First-principles data

The model's only O atom bonded to five Hf in the amorphous HfO2 in a stack of HfO2/SiO2 on Si(001) (model 2) was studied in PBEsol on HSE06 geometries (remark: atoms' shifts narrowly missed their lab check; one small model of the interface; includes this model's interface dipole), where its initial-state O 1s binding-energy shift (relative to the mean line inside the amorphous SiO2 on the channel's upper face) equals -0.73 eV.
the elementary step HCN* + * → CN* + H* on Al3Ta(110) with Al termination was studied in harmonic transition-state theory on optB88-vdW//rev-vdW-DF2 (remark: the same calculation in rev-vdW-DF2 missed its lab check on barriers), where its log10 of the forward rate constant in s⁻¹ (200 °C) equals 2.6, its log10 of the forward rate constant in s⁻¹ (300 °C) equals 4.5, its log10 of the forward rate constant in s⁻¹ (400 °C) equals 5.9, its log10 of the backward rate constant in s⁻¹ (300 °C, per site at unit coverages) equals 7.2 and its log10 of the reaction probability per collision from the gas (300 °C) equals -1.4.
Within r²SCAN on r²SCAN+rVV10 geometries, a C atom (bonded to 3 H and N; one of 4 alike) of intact adsorbed Zr(NEtMe)4 on bare MgO (100) substrate (coverage 0.71 per nm²) is found to have a Bader charge of C (ground state) of 0.30 e, a Bader charge of C (with the core hole, counting its charge) of -0.80 e, an adsorbate's gain of Bader electrons with the core hole (which overstates the charge transfer) of 0.13 and a range of the initial-state C 1s shifts over the like atoms (highest less lowest) of 0.56 eV.
Within PW6B95-D3(BJ)//ωB97X-D3(BJ), the gas-phase protolysis WH2Cp2 + CH3OH → WH2(CH3O)Cp + CpH (remark: the same calculation in ωB97M-V missed its lab check on activation energies; part of the path wasn't followed, so the barrier may be higher) is found to have an activation enthalpy at 298 K (from separated reactants, singlet path) of 151.9 kJ/mol.
Within vdW-DF2, RuO4 on θ = 0.25 ML O (hcp hollows, 2×2) on Ru(0001) (coverage 0.99 per nm², reacted: split into RuO2 (on Ru) and 2 × O (on Ru), 2 Ru-O bonds opened) (remark: not checked against measurements; other products may be lower) is found to have a reactive adsorption energy from the gas (negative if exothermic) of -3.32 eV.
orthorhombic antipolar Hf0.5Zr0.5O2 (space group No. 61, Pbca) containing manganese on 6.25% of its cation sites and charge-balancing oxygen vacancies on 3.12% of its O sites (stress-free, one quasi-random Hf15Zr15Mn2O62 cell) was studied in DFT (LDA) (remark: not checked against measurements), where its shortest edge of the pseudocubic cell equals 4.958 Å, its middle edge of the pseudocubic cell equals 5.037 Å and its longest edge of the pseudocubic cell equals 5.186 Å.
Within rev-vdW-DF2, SiCl2I2* on Si-terminated NiSi2(111) (remark: this method missed its lab check on binding energies) is found to have a harmonic free energy of adsorption at 10 Pa (200 °C) of 0.75 eV, a harmonic free energy of adsorption at 10 Pa (300 °C) of 1.01 eV and a harmonic free energy of adsorption at 10 Pa (400 °C) of 1.27 eV.
Within DFT-HSE06, substitutional F on the O site in the TiN(001)/m-HfO2(010)/TiN(001) MIM stack, O-rich by 3.7 per nm² (2.0 Å from the electrode's outer plane at interface 1, at a site bonded to 2 Hf + 1 Ti, 9.4×10¹³ per cm²) (remark: one site in one model) is found to have a number of Bader electrons that the electrode gains from the defect of 0.44 and a Bader charge of the F atom of -0.84 e.
A boron–vacancy defect pair (B_Si–Va_Si) in diamond cubic silicon in No. 227 (charge -1, spin 1, about C3v symmetry, nucleus: Si with 4 Si at 2.36 to 2.37 Å, 3.99 Å from the atom with the most spin, mean of 6 alike) was studied in DFT-HSE06 (remark: the isotropic part lacks core polarization), where its principal ²⁹Si hyperfine value (smallest in size) equals -11.1 MHz, its principal ²⁹Si hyperfine value (middle in size) equals -11.5 MHz and its principal ²⁹Si hyperfine value (largest in size) equals -17.3 MHz.
gaseous AlMe(NH2) (name: amido(methyl)aluminium) was studied in ωB97M-V without VV10//ωB97X-D3(BJ), where its dipole moment equals 0.58 D.
Within DFT-r2SCAN, diffusion of the Si vacancy in bulk Pnma NiSi (remark: this method missed its lab check) is found to have a migration barrier of 0.96 eV.
Within transition-state theory on HSE06-D3(BJ)//r²SCAN+rVV10, bis(tert-butylimido)bis(dimethylamido)molybdenum adsorbed on a-Al2O3 with an OH site density of 7.2 sites/nm² (2.22 nm² cell) (remark: not checked against measurements; includes a surface proton's move; one patch of a glass that a learned potential made; the slab has a lower form) is found to have a Arrhenius activation energy of molecular desorption (250 °C) of 1.69 eV, a log10 of the rate constant of molecular desorption in s⁻¹ (150 °C) of 4.5, a log10 of the rate constant of molecular desorption in s⁻¹ (250 °C) of 8.3, a log10 of the rate constant of molecular desorption in s⁻¹ (350 °C) of 10.9 and a log10 of the rate constant of molecular desorption in s⁻¹ (450 °C) of 12.8.
Within r²SCAN-D4/SMD//B3LYP-D4 with 12 explicit outer waters, the aqueous equilibrium [Ru(H2O)6]³⁺ + P2O7⁴⁻ ⇌ [Ru(P2O7)(H2O)4]⁻ + 2 H2O (ligand, in any protonation state: pyrophosphate) (remark: the same calculation in ωB97M-V/SMD missed its lab check; the method's mean absolute error on like measurements is 1.9 log units) is found to have a log10 of the binding constant at 25 °C of 18.7.
A carbon–carbon defect pair (C_N–C_Si) in beta-silicon nitride (charge -3, on the N site with 3 Si at 1.73 to 1.74 Å) was studied in DFT-r2SCAN, where its Bader charge of Si (one atom 3.6 Å from the defect's centre) equals 3.06 e, its Bader charge of Si (one atom 3.7 Å from the defect's centre) equals 3.07 e, its Bader charge of N (one atom 3.7 Å from the defect's centre) equals -2.32 e and its Bader charge of N (one atom 4.4 Å from the defect's centre) equals -2.26 e.
Within ωB97X-D3(BJ), the product complex of the gas-phase silylation Al(CH3CH(CH3)O)(CH3)2 + Si2H6 → Al(SiH3)(CH3)2 + SiH3OCH(CH3)2 (singlet) is found to have an entropy at 298 K and 1 bar relative to the separated reactants of -175.2 J/(mol K) and a total Hirshfeld charge on the first reactant's atoms of 0.01 e.
Within r²SCAN+rVV10, one Ru atom on free-standing graphene with a single C vacancy, at 4% biaxial tension (where it lands) is found to have a Bader charge of Ru of 0.67 e, a Hirshfeld moment of Ru of 0.00 μB, a net spin moment of 0 μB and a shortest Ru-C distance of 1.88 Å.